| formula | space group | theory | result |
|---|---|---|---|
| Zr₂TiB₆ (zirconium titanium boride) | Pbam, No. 55 | DFT-r2SCAN | formation energy -0.91 eV per atom |
| Sc₄MgHfOs₄ intermetallic | P4/m, No. 83 | r2SCAN, with independent particles | film's extinction coefficient k at 365 nm 3.13; film's refractive index n at 365 nm 2.79 |